Calculated properties

r2SCAN predicts that TiGe (space group Pnma) has a modulus of rigidity of 78 GPa and a Young's modulus (Y) of 198 GPa.